Crystal & Symmetry & Theory & Density of states within about 0.4 eV of the Fermi level [states/eV per atom] \\
\hline
TiRh2Si & Fmmm & r2SCAN+SOC & 0.479 \\